First-principles data

compound, system, functional, remark, result
melt-quenched amorphous InGaZnO₄ (quench rate 270 K/ps), "Ga atom (bonded to 4 O at 1.82 to 1.90 Å) (the lower in coupling of 2 such), quenched, defect-free, sample ID 6", r2SCAN, such values missed their lab check; a learned potential made the glass, quadrupole coupling C_Q of ⁷¹Ga -19.2 MHz; field-gradient asymmetry η 0.46
amorphous In-Ga-Zn oxide (In:Ga:Zn = 2:1:1), "Ga atom (bonded to 4 O; to 5 O without the defect; 3.95 Å from the defect) at an O vacancy (charge +2; the missing O was bonded to 4 In; nearest metals In at 2.1 Å, In at 2.5 Å, In at 2.6 Å, In at 2.7 Å and Zn at 3.6 Å)", HSE06 on r2SCAN geometries, such values missed their lab check; a learned potential made the glass, quadrupole coupling C_Q of ⁷¹Ga 22.7 MHz
amorphous Ga2O3, "Ga atom (bonded to 4 O; 3.88 Å from the defect) at interstitial H (charge -1; as a hydroxyl; nearest metals Ga at 2.2 Å, Ga at 2.7 Å, Ga at 3.0 Å, Ga at 3.2 Å and Ga at 3.3 Å)", LAK on r2SCAN geometries, "such values missed their lab check; a learned potential made the glass; metals trap two of the electrons, and in HSE06 such forms are almost never as stable as charge +1; includes a lasting rearrangement of the glass", quadrupole coupling C_Q of ⁷¹Ga 14.2 MHz
"amorphous multicomponent oxide with In, Ga and Zn cations in a mole ratio of 4:2:3", "Ga atom (bonded to 5 O; 3.59 Å from the defect) at an O vacancy (charge +2; the missing O was bonded to 1 In, 1 Ga and 1 Zn; nearest metals Zn at 2.0 Å, Ga at 2.5 Å, In at 2.5 Å, Zn at 3.2 Å and Ga at 3.6 Å)", r2SCAN, such values missed their lab check; a learned potential made the glass, quadrupole coupling C_Q of ⁷¹Ga 19.5 MHz; field-gradient asymmetry η 0.62
"amorphous multicomponent oxide with In, Ga and Zn cations in a mole ratio of 1:2:1", "Ga atom (neighbours O at 1.85, 1.86 and 1.93 Å; H at 1.54 Å; nearest metal Ga at 2.86 Å; 1.54 Å from the defect) at interstitial H (charge -1; as H on metal; nearest metals Ga at 1.5 Å, Ga at 2.7 Å, In at 2.8 Å, Ga at 3.0 Å and Ga at 3.0 Å)", LAK on r2SCAN geometries, such values missed their lab check; a learned potential made the glass; usually not the lowest form at this charge; includes a lasting rearrangement of the glass, quadrupole coupling C_Q of ⁷¹Ga 24.1 MHz; field-gradient asymmetry η 0.73
amorphous gallium-zinc oxide (1:2 Ga:Zn), "Ga atom (bonded to 4 O; 3.17 Å from the defect) at interstitial H (charge +1; as a hydroxyl; nearest metals Ga at 2.4 Å, Zn at 2.4 Å, Zn at 2.4 Å, Zn at 2.7 Å and Zn at 2.9 Å)", LAK on r2SCAN geometries, such values missed their lab check; a learned potential made the glass; includes a lasting rearrangement of the glass, quadrupole coupling C_Q of ⁷¹Ga 25.6 MHz
amorphous In-Ga oxide (In:Ga = 2:1), "Ga atom (bonded to 4 O; 3.61 Å from the defect) at an O vacancy (charge 0; the missing O was bonded to 1 In and 2 Ga; nearest metals In at 1.7 Å, Ga at 1.8 Å, Ga at 2.5 Å, Ga at 3.3 Å and In at 3.4 Å)", r2SCAN, "such values missed their lab check; a learned potential made the glass; includes a lasting rearrangement of the glass; the sign means little, as η is near 1", quadrupole coupling C_Q of ⁷¹Ga -16.1 MHz; field-gradient asymmetry η 0.99
amorphous In-Ga-Zn oxide (In:Ga:Zn = 2:1:2), "Ga atom (with a share of the trapped electrons; neighbours O at 1.85, 1.90 and 1.94 Å; nearest metal Ga at 2.54 Å; 1.61 Å from the defect) at an O vacancy (charge 0; the missing O was bonded to 1 In and 2 Ga; nearest metals Ga at 1.6 Å, Ga at 1.6 Å, In at 2.7 Å, Ga at 3.2 Å and Zn at 3.3 Å)", r2SCAN, such values missed their lab check; a learned potential made the glass, quadrupole coupling C_Q of ⁷¹Ga -20.2 MHz; field-gradient asymmetry η 0.64
amorphous In-Ga-Zn oxide (In:Ga:Zn = 1:3:2), "Ga atom (bonded to 4 O; 3.64 Å from the defect) at interstitial H (charge +1; as a hydroxyl; nearest metals Ga at 2.5 Å, Zn at 2.6 Å, Zn at 2.6 Å, Zn at 2.7 Å and Zn at 2.7 Å)", r2SCAN, such values missed their lab check; a learned potential made the glass, quadrupole coupling C_Q of ⁷¹Ga 12.4 MHz; field-gradient asymmetry η 0.72
amorphous indium-gallium oxide (1:1 In:Ga), "Ga atom (bonded to 5 O at 1.84 to 2.14 Å), quenched, defect-free, sample ID 4", LAK on r2SCAN geometries, such values missed their lab check; a learned potential made the glass, quadrupole coupling C_Q of ⁷¹Ga -13.1 MHz
amorphous gallium-zinc oxide (5:1 Ga:Zn), "Ga atom (bonded to 4 O; 3.77 Å from the defect) at an O vacancy holding one H (charge -1; as H on metal; the missing O was bonded to 2 Ga and 2 Zn; nearest metals Ga at 1.4 Å, Ga at 1.7 Å, Ga at 2.1 Å, Ga at 3.0 Å and Ga at 3.6 Å)", r2SCAN, "such values missed their lab check; a learned potential made the glass; metals trap two of the electrons, and in HSE06 such forms are almost never as stable as charge +1", quadrupole coupling C_Q of ⁷¹Ga 14.6 MHz; field-gradient asymmetry η 0.38
"amorphous multicomponent oxide with In, Ga and Zn cations in a mole ratio of 1:1:4", "Ga atom (bonded to 4 O; 3.42 Å from the defect) at an O vacancy (charge +2; the missing O was bonded to 1 In, 1 Ga and 2 Zn; nearest metals Zn at 1.7 Å, Zn at 2.1 Å, Ga at 2.3 Å, In at 2.7 Å and Zn at 3.1 Å)", LAK on r2SCAN geometries, "such values missed their lab check; a learned potential made the glass; the sign means little, as η is near 1", quadrupole coupling C_Q of ⁷¹Ga -18.2 MHz
"amorphous multicomponent oxide with In, Ga and Zn cations in a mole ratio of 1:3:6", "Ga atom (bonded to 4 O at 1.82 to 1.92 Å), quenched, defect-free, sample ID 1", r2SCAN, such values missed their lab check; a learned potential made the glass, quadrupole coupling C_Q of ⁷¹Ga 26.6 MHz; field-gradient asymmetry η 0.62
amorphous gallium-zinc oxide (2:1 Ga:Zn), "Ga atom (bonded to 4 O; 3.26 Å from the defect) at an O vacancy holding one H (charge +1; as H on metal; the missing O was bonded to 3 Ga; nearest metals Ga at 1.8 Å, Ga at 2.0 Å, Ga at 2.3 Å, Zn at 3.2 Å and Ga at 3.3 Å)", LAK on r2SCAN geometries, such values missed their lab check; a learned potential made the glass, quadrupole coupling C_Q of ⁷¹Ga 13.3 MHz
"amorphous multicomponent oxide with In, Ga and Zn cations in a mole ratio of 2:2:1", "Ga atom (bonded to 5 O at 1.90 to 1.97 Å), quenched, defect-free, sample ID 3", HSE06 on r2SCAN geometries, such values missed their lab check; a learned potential made the glass, quadrupole coupling C_Q of ⁷¹Ga 14.1 MHz
amorphous indium-gallium oxide (1:5 In:Ga), "Ga atom (bonded to 4 O; 3.26 Å from the defect) at an O vacancy holding one H (charge -1; as H on metal; the missing O was bonded to 1 In and 3 Ga; nearest metals Ga at 1.5 Å, Ga at 2.1 Å, Ga at 2.1 Å, In at 2.3 Å and In at 3.5 Å)", HSE06 on r2SCAN geometries, "such values missed their lab check; a learned potential made the glass; metals trap two of the electrons, and in HSE06 such forms are almost never as stable as charge +1", quadrupole coupling C_Q of ⁷¹Ga 21.5 MHz
"amorphous multicomponent oxide with In, Ga and Zn cations in a mole ratio of 10:1:1", "Ga atom (bonded to 5 O at 1.89 to 2.04 Å), quenched, defect-free, sample ID 3", r2SCAN, such values missed their lab check; a learned potential made the glass, quadrupole coupling C_Q of ⁷¹Ga -9.1 MHz; field-gradient asymmetry η 0.31
"amorphous multicomponent oxide with In, Ga and Zn cations in a mole ratio of 3:2:1", "Ga atom (bonded to 4 O; 2.60 Å from the defect) at interstitial H (charge -1; as a hydroxyl; nearest metals Ga at 2.3 Å, Zn at 2.5 Å, Ga at 2.6 Å, In at 2.8 Å and In at 2.8 Å)", LAK on r2SCAN geometries, "such values missed their lab check; a learned potential made the glass; metals trap two of the electrons, and in HSE06 such forms are almost never as stable as charge +1; includes a lasting rearrangement of the glass", quadrupole coupling C_Q of ⁷¹Ga -20.4 MHz
amorphous In-Ga-Zn oxide (In:Ga:Zn = 1:1:2), "Ga atom (neighbours O at 1.81, 1.88 and 1.88 Å; H at 1.56 Å; nearest metal Zn at 2.71 Å; 1.56 Å from the defect) at interstitial H (charge -1; as H on metal; nearest metals Ga at 1.6 Å, Zn at 1.9 Å, Zn at 2.3 Å, In at 3.0 Å and Zn at 3.2 Å)", LAK on r2SCAN geometries, such values missed their lab check; a learned potential made the glass; usually not the lowest form at this charge; includes a lasting rearrangement of the glass, quadrupole coupling C_Q of ⁷¹Ga -17.2 MHz; field-gradient asymmetry η 0.73